Calculated properties

Task: estimate the hybrid DFT (HSE06) result for the (1 0 0) face of Pt5Rh4 (space group I4/mmm) (8.2 Å slab).
Answer: vacuum work function 4.7 eV

Q: What does DFT (r2SCAN) give for a (100) thin film of Zr4N5 (thickness ≈ 11 Å)?
A: The vacuum work function is 2.3 eV.

Task: estimate the DFT (r2SCAN) result for the (10-11) surface of W3Te4 (space group R-3) (14.1 Å film).
Answer: vacuum work function 5.0 eV

Task: estimate the hybrid DFT (HSE06) result for the (11-20) face of BiSn3Cu2Au2 (space group P3m1) (8.6 Å slab).
Answer: vacuum work function 4.5 eV

Q: What does DFT (r2SCAN) give for the (1 0 0) face of AlAg2 (space group P4/nmm) (4.3 Å slab)?
A: The vacuum work function is 4.3 eV.

Q: What does DFT (r2SCAN) give for the (11-20) face of Ni5Pd (space group P-6m2) (3.8 Å slab)?
A: The vacuum work function is 4.5 eV.

Q: What does hybrid DFT (HSE06) give for the (10-10) face of Sn7In2 (space group P-31m) (19.7 Å slab)?
A: The vacuum work function is 4.0 eV.

Q: What does hybrid DFT (HSE06) give for the (100) surface of Ba2Au2Sn (space group Immm) (9.5 Å film)?
A: The vacuum work function is 2.8 eV.